crystal & case & method & mean density of states in a window of roughly ±0.2 eV centred on E$_F$ [states/eV per atom] \\
\hline
Ta$_7$Mo & (100) surface slab, t$_{film}$ ≈ 9 Å, surface ∥ parent {110}_cubic, outermost Mo → Cr & DFT-PBEsol & 1.157 \\